DFT results

compound; case; theory; remark; computed mean energy of the majority-spin W d level in the gap (above the valence band edge) [eV]; computed bottom of the majority-spin W d level in the gap (above the valence band edge) [eV]; computed top of the majority-spin W d level in the gap (above the valence band edge) [eV]; filling of the majority-spin W d level in the gap [%]; share on W of the majority-spin W d level in the gap [%]
tungsten-doped α-Ga2O3 (R-3c), 3.12% Ga-site substitution, 1.3×10²¹ cm⁻³; periodic neutral dopants, r2SCAN lattice of the undoped material, dopant site symmetry 3, SOC not included; HSE06 on r2SCAN geometries; not checked against measurements; 3.76; 3.71; 3.85; 100; 78